reaction Rh(EtCp)(cod)* + O* → Rh(cod)* + cyclo[C(CH2CH3)CH(O)CHCHCH]* on Rh(100), cod: 1,5-cyclooctadiene | harmonic transition-state theory on RPBE//rev-vdW-DF2 (remark: an adsorbed state has a lower form, perhaps behind a barrier; only an estimate, as no saddle converged) | log10 of the forward rate constant in s⁻¹ (200 °C, per site at unit coverages): 7.2 | log10 of the forward rate constant in s⁻¹ (300 °C, per site at unit coverages): 8.2 | log10 of the forward rate constant in s⁻¹ (400 °C, per site at unit coverages): 8.9
amorphous In-Ga-Zn oxide (In:Ga:Zn = 3:2:1), Zn atom (bonded to 4 O; 3.05 Å from the defect) at an O vacancy (charge 0; the missing O was bonded to 2 In, 1 Ga and 1 Zn; nearest metals Ga at 1.5 Å, In at 2.1 Å, In at 2.6 Å, Zn at 2.9 Å and Zn at 3.0 Å) | r2SCAN (remark: not checked against measurements; a learned potential made the glass; with the core hole its sign may differ) | initial-state Zn 1s binding-energy shift (relative to its element's mean in the defect-free film): -0.10 eV | initial-state Zn 1s binding-energy shift (relative to the same atom without the defect): 0.04 eV